DFT results

Task: estimate the r2SCAN result for Al4Zn2AuCa (P4/mmm).
Answer: energy of formation -0.37 eV/atom

Q: What does r2SCAN give for Pd4Ir10P5 (P4/mmm) (spin-unpolarized)?
A: The energy of formation is -0.32 eV/atom.

Q: What does r²SCAN+rVV10 give for HgK4As2 (R-3m)?
A: The energy of formation is -0.55 eV/atom.

Q: What does r2SCAN give for AlMgLa3SrO8 (Amm2)?
A: The energy of formation is -3.46 eV/atom.

Q: What does r2SCAN give for Be14Cu3Zr2 (R32)?
A: The energy of formation is -0.23 eV/atom.

Task: estimate the PBE result for Co2La (R-3m).
Answer: energy of formation -0.03 eV/atom

Task: estimate the r2SCAN result for Pa3P4 (I-43d).
Answer: energy of formation -1.36 eV/atom

Task: estimate the r2SCAN result for IrBiLaO6 (P-1).
Answer: energy of formation -1.75 eV/atom